Computed values

At the DFT-HSE06 level, substitutional Co on the Pd site (CoPd) in B19 PdTi (6.25% Co) (remark: doubtful: the cells may differ in a second way, such as a distortion that only some of them made, so their differences needn't come from the stated change) shows a density of states within about 0.4 eV of the Fermi level of 0.672 states/eV per atom. At the DFT-HSE06 level, the La₂Ni₂O₅(110) surface (P4₂/m, No. 84) (9.3 Å film) shows an electron affinity of 1.6 eV. According to DFT-r2SCAN, substitutional Re on the Ge site (ReGe) in Ag₂GeS₃ (Cmc2₁, No. 36) (25% Re) has a net spin moment of the cell of 1 μB and a largest spin moment on one atom of 0.502 μB. According to SOGGA, Al₄Mn₃ (I4/mmm, No. 139) has a density of states within about 0.4 eV of the Fermi level of 0.676 states/eV per atom, a spin polarisation near the Fermi level of -35.19 % and a largest spin moment on one atom of 0.955 μB. According to DFT-HSE06, neutral antisite Th on the Ra sublattice (ThRa) in N₂RaTh (P6₃/mmc, No. 194) (32-atom cell) has a calculated widest gap near the Fermi level of 1.295 eV and a calculated gap between filled and empty levels of 0.000 eV. According to DSH, neutral antisite Al on the In sublattice (AlIn) in Al₂BInN₄ (P-42m, No. 111) (32-atom cell) has a calculated widest gap near the Fermi level of 4.043 eV and a calculated gap between filled and empty levels of 4.043 eV. According to DFT-r2SCAN, TiNbSi4 (C2/m) has a lattice constant a of 13.79 Å, a lattice constant b of 3.530 Å, a lattice constant c of 7.179 Å, a density of 4.810 g/cm³, a mean distance to the nearest neighbour of 2.492 Å and a β of the conventional cell of 90.08 °. According to WC, Si substituting for Ga (site 1 of 3) in Sr2Cu3Ga4Ge (P-4m2) (25% Si) has a density of states within about 0.4 eV of the Fermi level of 0.335 states/eV per atom. According to DFT-r2SCAN, a two-dimensional structure of Hf₃S₈Te₂Zr₂ has a lattice constant a of 3.734 Å, a lattice constant b of 16.21 Å and a height between the outermost atoms of 4.047 Å. According to BEEF-vdW, the Au₂CuTi(110) surface (P4/mmm, No. 123) (4.2 Å film) has a density of states within about 0.2 eV of the Fermi level of 0.675 states/eV per atom and a spin polarisation near the Fermi level of 30.11 %. According to DFT-PBEsol, a (110) film of MgZnTe2 (about 11 Å thick, with S for the outermost Te) has a mean distance to the nearest neighbour of 2.479 Å, a height between the outermost atoms of 8.291 Å and a distance from a replaced site to the nearest atom of the rest of the film of 2.299 Å. According to DFT-r2SCAN, a neutral Ni vacancy (VNi) (site 5 of 6) in Ni₆Pt₅ (P1, No. 1) (33-atom cell, Ni-rich) has a formation energy of 1.4 eV. According to DFT-PBEsol, the (010) surface of Ni2SeTe2 (P-1) (10.6 Å film) has a surface energy of 0.8 J/m². According to SevenNet-0 (machine-learned potential), Au₃InSn₃ (R-3, No. 148) has a formation energy of -0.2 eV per atom. At the DFT-HSE06 level, the (010) surface of Ru4Ni (Immm) (3.7 Å film) shows a work function of 4.8 eV. At the SG4 level, the alpha-vanadium(V) oxide(100) surface (5.3 Å film) shows an electron affinity of 5.7 eV. In the lab, V2O5 (Pmmn) shows an electron affinity of 6.46 eV. According to DFT-PBEsol, Pb₆SrY (Fm-3m, No. 225) has a transverse speed of sound in a polycrystal of 1.295 km/s and an elastic Debye temperature of 141.3 K. At the DFT-HSE06 level, a neutral Sc vacancy (VSc) (next to 2 C and 1 O) in C₃OSc₈ (R-3m, No. 166) (48-atom cell, from the pure elements) (remark: doubtful: it includes the strain energy of another functional's geometry) shows a formation energy of 3.0 eV. At the r2SCAN+rVV10 level, the CsS₂Sc(11-20) surface (P6₃/mmc, No. 194) (5.7 Å film) shows an ionization potential of 4.1 eV. At the rVV10 level, a two-dimensional structure of Mo₂Se₄Te₂Zr (Cm, No. 8) (1 layer) shows a formation energy of -0.5 eV per atom. At the DFT-PBEsol level, neutral antisite Sc on the Pt sublattice (ScPt) in HfPtSc (Pnma, No. 62) (24-atom cell) shows a density of states within about 0.4 eV of the Fermi level of 0.860 states/eV per atom. At the r2SCAN+rVV10 level, substitutional In on the Sn site (InSn) in CoRhSnTi (F-43m, No. 216) (1 in 8) (remark: not the ground state) shows a density of states within about 0.4 eV of the Fermi level of 0.267 states/eV per atom, a spin polarisation near the Fermi level of 82.24 %, a net spin moment of the cell of 15 μB and a largest spin moment on one atom of 1.612 μB. At the DFT-PBEsol level, CrV₃W (C2/m, No. 12) (remark: without LO-TO splitting) shows a highest zone-center phonon frequency of 310 cm⁻¹. According to RS-DDH, ordered ZnSe₀.₂₅Te₀.₇₅ (P-43m, No. 215) has a calculated widest gap near the Fermi level of 1.983 eV and a calculated gap between filled and empty levels of 1.983 eV.